Simulation summary

gallium zinc oxide (amorphous, 1 Ga per 2 Zn), Zn atom (with a share of the trapped electrons; neighbours O at 2.01, 2.14 and 2.19 Å; nearest metal Zn at 2.46 Å; 1.97 Å from the defect) at an O vacancy (charge 0; the missing O was bonded to 4 Zn; nearest metals Zn at 1.7 Å, Zn at 1.8 Å, Zn at 2.0 Å, Zn at 3.1 Å and Zn at 3.3 Å)
functional: DFT (r2SCAN)
remark: such values missed their lab check; a learned potential made the glass
QCC C_Q for Zn-67: 30.6 MHz
EFG asymmetry parameter η: 0.66

parallel two-layer stack with PtSe2 (AbC) below and MgCl2 (BcA) above, stacking listed bottom to top, anions in uppercase, layers strained to a common in-plane lattice constant
functional: optB86b-vdW
remark: not checked against measurements; sensitive to the choice of valence shells
bilayer energy minus that of the AbC AbC stacking sequence: -0.98 meV per unit cell
spacing of the atomic planes bounding the van der Waals gap: 3.172 Å

a-SiO2 with 4.1 surface OH sites per nm², band of the rock of CH3 bonded to C (mixed with the C-C stretch of CH3 bonded to C; one mode per cell) at the reacting site before the step (O)2Hf(NEtMe)2* + H2O → (O)2Hf(NEtMe)(OH)* + HNEtMe (earlier: Hf(NEtMe)4 binds at O-H and loses NEtMe as HNEtMe, then the grafted group loses NEtMe as HNEtMe to another O-H), 1.5 nm² surface cell
functional: DFT-PBEsol
remark: not checked against measurements; one small patch, and a learned potential made the glass
IR intensity per cell with the field normal to the surface: 11 km/mol

gaseous TeH(iPr), name: hydrido(isopropyl)tellurium
functional: binary-encounter-Bethe (BEB) theory on G0W0 levels//ωB97X-D3(BJ)
remark: not checked against measurements
electron-impact TICS at 70 eV: 15.0 Å²
electron-impact TICS at 100 eV: 14.0 Å²
electron-impact TICS at 200 eV: 10.6 Å²
electron-impact TICS at 500 eV: 5.97 Å²
electron-impact TICS at 1000 eV: 3.56 Å²

bond-breaking step CHCHC* → CHC* + CH* on the Mo/Si-terminated (110) slab of tetragonal MoSi2
functional: rev-vdW-DF2
TS bond distance of the cleaving C–C bond: 1.97 Å
imaginary frequency of the transition state (magnitude, rigid slab): 500 cm^-1
total net Bader charge of the adsorbed species in the TS geometry: -2.79 e
zero-point energy contribution to the forward activation barrier: -0.12 eV

GaAlAs2 (P-4m2) with a substitutional Zn concentration of 6.8×10²⁰/cm³ (6.25% of Ga lattice sites), ordered alloy, neutral dopants in a periodic supercell, undoped r2SCAN lattice parameters, without SOC
functional: TASK on r2SCAN geometries
remark: not checked against measurements
Fermi level position below the VBM in a rigid-band model of the undoped host with the same number of holes: 0.192 eV
density of states at EF with the host bands unperturbed and EF shifted to give the same hole concentration: 5.7e+21 per eV per cm³

Si32P4O74 model of phosphosilicate glass with one phosphorus atom per eight silicon atoms, reaction Si-O + CH3OH → Si-OCH3 + H-O of one molecule with one Si-O bond, single site chosen for low TS energy, bond length: 1.63 Å, attacked Si coordination: 4 O, leaving O coordination: 1 P + 1 Si, bond angle at that O: 155°
functional: rev-vdW-DF2 on r2SCAN+rVV10 geometries
remark: the same calculation in r2SCAN+rVV10 missed its lab check on reaction energies; the glass is a bond-switching model
reaction energy relative to the gas-phase molecule and the pristine glass (negative = exothermic): -0.30 eV

clean (110) surface of molybdenum, one impact of a neutral 75 eV Ar atom, normal incidence, aimed at a point 0.1 Å from the middle of the widest gap between the top atoms, trajectory passing 1.56 Å and 1.72 Å from two topmost Mo atoms, slab at 0 K, at peak force on the projectile
functional: PBEsol on r2SCAN geometries
remark: not checked against measurements; one trajectory, not a mean
E_pot relative to the resting slab plus the isolated projectile: 43.27 eV